Computed values

Formula & Symmetry & Case & Functional & Remark & Result \\
\hline
β-zinc diphosphide & - & point defect Au_{P} (site 4 of 4), 1 in 16 & DFT (PBEsol) & - & substitution energy E_sub 1.6 eV \\
stannite Cu2CdSiTe4 & - & point defect Co_{Cu}, 1 in 8 & HSE06 hybrid DFT & doubtful & calculated maximum gap around the Fermi energy 0.603 eV \\
Fe3Sn(1 1 1) surface & No. 221 & 8.6 Å film & DFT (PBEsol) & - & surface energy γ 1.4 J m-2 \\
CsRbLa2O4 & P-6m2 & (11-20) surface, 9.3 Å film & r²SCAN+D4 & - & CBM depth below vacuum 0.6 eV \\